Calculated properties

## orthorhombic PdBaS2 in Cmcm, no. 63, carriers: electrons
a model fitted to full electron-phonon transport (PBEsol, on bands fitted to HSE06's) results
peak directionally averaged thermoelectric power factor for electrons, predicted by a model fit to full matrix elements: 2.4 μW/(cm K²)

## tetragonal Ga2MgSiN4 in I-42m, no. 121
a model fitted to full electron-phonon transport (PBEsol, on bands fitted to HSE06's) results
peak directionally averaged thermoelectric power factor for electrons, predicted by a model fit to full matrix elements: 12 μW/(cm K²)

## orthorhombic Cd2HgSeS2 in Cmc21, no. 36
a model fitted to full electron-phonon transport (PBEsol, on bands fitted to HSE06's) results
peak directionally averaged thermoelectric power factor for electrons, predicted by a model fit to full matrix elements: 5.5 μW/(cm K²)

## spinel MgSc2Se4 in Fd-3m
a model fitted to full electron-phonon transport (PBEsol, on bands fitted to HSE06's) results
peak directionally averaged thermoelectric power factor for electrons, predicted by a model fit to full matrix elements: 2.8 μW/(cm K²)